DFT results

Ti₂MgO₄ spinel (Fd3̄m), +3% equibiaxial strain in (110) by DFT (PBEsol) (remark: without LO-TO splitting) → highest phonon wavenumber at q = 0 (without LO–TO splitting) 620 cm-1
Cu2In (C2/c), +2.4% biaxial strain in the (010) plane by HSE12s (remark: without LO-TO splitting) → highest phonon wavenumber at q = 0 (without LO–TO splitting) 183 cm-1
Sc2InGaN4 (C2/m) by r2SCAN meta-GGA (remark: without LO-TO splitting) → highest phonon wavenumber at q = 0 (without LO–TO splitting) 643 cm-1
SnRbH₂ (C2) by r2SCAN meta-GGA (remark: without LO-TO splitting) → highest phonon wavenumber at q = 0 (without LO–TO splitting) 1576 cm-1